Computed values

Compound & Symmetry & Case & Theory & DOS at E$_{F}$ [states/(eV atom)] \\
\hline
Ir & Fm$\bar{3}$m & randomly placed Ru atoms on Ir sites, 5.8 for every 100 atomic sites of the perfect crystal & r2SCAN on PBEsol geometries & 0.82 \\